Computed values

1. PbSi2CGe2 (P3m1, #156), (0001) plane strained biaxially by -0.8%: r2SCAN+rVV10 mean atomic volume 18 Å3/atom
2. 2H-SiGe: SevenNet-l3i5 (machine-learned potential) ΔEf 0.0 eV per atom
3. chalcostibite CuSbS2, (001) plane strained biaxially by +0.8%: PBE (remark: doubtful) me* 0.42 mₑ
4. WMoO6 (P21): PBEsol (remark: doubtful: this method may have relaxed the cell to another structure than the given one) mean atomic volume 14 Å3/atom